Calculated properties

| Formula | Space group | System | Functional | Remark | ⁹¹Zr quadrupole coupling constant C_Q [MHz] | Nuclear quadrupole coupling asymmetry η | net unpaired spin inside the atomic Voronoi polyhedron [electrons] | d-orbital spin population in the atom's PAW sphere [electrons] |
|---|---|---|---|---|---|---|---|---|
| monoclinic ZrO2 | P21/c | Au on Zr's site, charge 0, spin 1/2, about C1 symmetry, nucleus: Zr with 7 O at 2.06 to 2.25 Å, 4.77 Å from the atom with the most spin | HSE06 hybrid DFT | this charge is never the stable one | -32.1 | 0.19 | 0.001 | 0.001 |